Simulation summary

Si(111), with one H on each top Si atom, after replacing 0.9 H per nm² by Cl, removal of one surface atom as SiCl(g), 1.15 nm² cell by RPBE//r2SCAN+rVV10 (remark: not checked against measurements; an upper bound) → removal energy (at the easiest site found, with any ligands taken from the surface) 5.21 eV
layered hexagonal (held flat) AlN with compensating vacancies on 2.08% of the cation sites and compensating vacancies on 2.08% of the N sites, stress-free, Al47N47 cell by DFT-PBEsol (remark: not checked against measurements) → energy relative to the wurtzite phase 136.8 meV per formula unit
cubic ZnSe (space group F4̄3m), nitrogen on a selenium site at a coherent twin boundary (CTB) on (111), rotation twin, q = -1 by HSE06 on r2SCAN geometries (remark: not checked against measurements) → segregation energy (on the site nearest the fault plane, negative if bound, from the side of the polar fault on which the guest's energy is lower) 0.018 eV, segregation energy (on the lowest site near the fault, negative if bound, from the side of the polar fault on which the guest's energy is lower) 0.008 eV
180° domain wall on the (010) plane of Pca2_1 Hf₀.₅Zr₀.₅O₂, with the tetragonal pattern reversed and the polar layers in register, which is locally Pbca, cations ordered in planes that alternate along c, at +2% biaxial strain across the polar axis by DFT-PBEsol (remark: not checked against measurements) → wall energy 18.3 mJ/m², barrier for the whole wall to move one step (with oxygen staying in its cation tetrahedron) 586.7 mJ/m², change in polarization across the wall (with oxygen staying in its cation tetrahedron) 93.8 μC/cm²
an isolated pair of neutral He and S atoms, lowest electronic state found, relative to the separate atoms by scalar-relativistic LDA (remark: not checked against measurements) → interaction energy (0.6 Å apart) 62.60 eV, interaction energy (0.7 Å apart) 34.64 eV, interaction energy (0.8 Å apart) 19.21 eV, interaction energy (0.9 Å apart) 10.69 eV, interaction energy (1 Å apart) 6.023 eV, interaction energy (1.1 Å apart) 3.501 eV
unsupported 6-cation-layer Hf₀.₅Zr₀.₅O₂ (110) slab cleaved from the tetragonal P42/nmc phase, indices based on a 3.6 × 3.6 × 5.2 Å unit cell, alternating Hf/Zr layers, 2 substitution(s) of 2 F for one O per 26 Å² on each side by r2SCAN+rVV10 (remark: not checked against measurements; it may have no barrier to the lower form; only metastable) → mean bond length in cation layer 1 (counted from the surface, mean of both faces) 2.094 Å, mean bond length in cation layer 2 (counted from the surface, mean of both faces) 2.136 Å, mean bond length in cation layer 3 (counted from the surface, mean of both faces) 2.150 Å
orthorhombic LuB₂C (space group Pbam), geometry optimized at the r²SCAN level, axis convention c < a < b by DFT-PBEsol → ballistic conductance per area (across the (111) plane) 0.455 ×10¹⁵ S/m²
SiHF₂ on the Si-terminated (110) surface of Mo₃Si by rev-vdW-DF2 (remark: this method missed its lab check) → formation energy (against HF(g), SiH4(g) and H2(g)) -3.48 eV